First-principles data

Calculations on RaHfF6 in R-3 with PBE0 yield an atomic volume of 16.4 Å3/atom.
Calculations on AlBeAuNb5 in Fmmm, orthorhombic with r²SCAN yield an atomic volume of 16.6 Å3/atom.
Calculations on Pd2Co2W in C2/m, monoclinic with r²SCAN yield an atomic volume of 13.5 Å3/atom.
With GGA-PBEsol, we obtain for WCdBa2O6 in I4/m, tetragonal an atomic volume of 14.3 Å3/atom.
Calculations on strontium hydroxide fluoride in Cm, monoclinic with r2SCAN+rVV10 yield an atomic volume of 12.3 Å3/atom.
Calculations on wolframite-type GaTaO4 in P2/c with GGA-PBE yield an atomic volume of 11.0 Å3/atom.
With HSEsol, we obtain for CuBiCs2Cl6 in P4/mmm, tetragonal an atomic volume of 28.5 Å3/atom.
With r²SCAN, we obtain for BiPbAs2 in R3m, rhombohedral an atomic volume of 27.5 Å3/atom.